Ag2MgSiS4 (Pc) / r2SCANh / atomic volume: 21.7 Å³ per atom
tetragonal Ca4P2O (#139) / HSE06+D3 / atomic volume: 20.6 Å³ per atom
trigonal TiLuSbO6 (#149) / r2SCAN / atomic volume: 12.1 Å³ per atom
rhombohedral BiLuS3 (#161) / r2SCAN / atomic volume: 25.6 Å³ per atom